* methylated a-SiO2 (SiOCH model) with 2.8 Si-CH3 and 1.4 OH per nm², reaction O-H* + Si3H8 → O-SiH2(SiH3)* + SiH4, 1.45 nm² cell: r²SCAN+rVV10 (remark: one patch of a glass that a learned potential made; the slab may have a lower form) length of the new Si-O bond in the product 1.65 Å